compound	space group	method	bulk modulus [GPa]
TiPtRhZn	I-4m2	MACE-MPA-0 (machine-learned potential)	195